First-principles data

r²SCAN+rVV10 predicts that triclinic Hg$_{4}$MgSeS$_{4}$ (P1, no. 1) has a theoretical minimum direct band gap of 0.44 eV.

r²SCAN gives cubic VTaCs$_{2}$N$_{4}$ (F-43m, no. 216) a mean atomic volume of 19.8 Å^3/atom.

HSE06 gives MgSn2O5 (Cmcm) a theoretical minimum direct band gap of 3.84 eV, a theoretical band gap with SOC of 3.67 eV, a calculated density of 5.49 g/cm^3 and an energy relative to competing phases of 46 meV/atom.

HSE06 gives monoclinic ZrAg$_{2}$O$_{3}$ (C2/m, no. 12) a mean atomic volume of 15.3 Å^3/atom.

r²SCAN+rVV10 predicts that hexagonal SnTe (P6$_{3}$/mmc, no. 194) has a bulk modulus B$_{0}$ of 46 GPa. As measured, SnTe (cubic, Fm-3m) has a bulk modulus of 43.5 GPa (300 K).

rev-vdW-DF2 predicts that the (001) facet of tetragonal BiIn (P4/nmm, no. 129) has a γ$_{surf}$ of 0.35 J m⁻².

r²SCAN predicts that PdO2 (Pbcn) has a mean atomic volume of 10.4 Å^3/atom.

r²SCAN gives triclinic ordered Hf$_{0.5}$Zr$_{0.5}$O$_{2}$ (P-1, no. 2) an elongation of the Wulff shape of 1.06, a flatness of the crystal's equilibrium form of 1.12, a Wulff area ratio A$_{hkl}$/A$_{total}$ for the dominant form of 26 %, an average surface energy γ$_{avg}$ of the Wulff particle of 1.33 J m⁻², a nanoparticle formation energy (size 5 nm) of -3.640 eV/atom and a sphericity Ψ of the equilibrium particle shape of 0.88.